Simulation summary

Formula, Symmetry, Case, Method, Result
spinel MgIn2O4, -, -, DFT-PBEsol, lowest optical-branch frequency at the BZ center (negative for an imaginary mode) 82.68 cm^-1; mean electronic dielectric constant ε∞ 3.995; zero-frequency electronic refractive index (directional average) 1.999; birefringence Δn (ne − no) 0.000
GeSi5, P3m1, at 3 GPa, Tersoff (force field), lowest optical-branch frequency at the BZ center (negative for an imaginary mode) 116.0 cm^-1
Cd4Zn2SSe5, P3m1, -, MACE-MPA-0 (machine-learned potential), lowest optical-branch frequency at the BZ center (negative for an imaginary mode) 22.16 cm^-1
KScHf2O6, Amm2, -, SevenNet-0+D3(BJ) (machine-learned potential), lowest optical-branch frequency at the BZ center (negative for an imaginary mode) -47.85 cm^-1